Calculated properties

low-density a-InGaZnO4 (ρ = 4.75 g/cm³), In atom (neighbours O at 2.10, 2.14, 2.15, 2.20, 2.24 and 2.42 Å; nearest metal In at 3.15 Å; 2.69 Å from the defect) at interstitial H (charge +1; as a hydroxyl; nearest metals In at 2.6 Å, In at 2.7 Å, Zn at 3.0 Å, Zn at 3.6 Å and Zn at 3.8 Å); LAK on r²SCAN geometries (remark: such values missed their lab check, which had only other elements; a learned potential made the glass); quadrupole coupling C_Q of ¹¹⁵In 237 MHz; field-gradient asymmetry η 0.34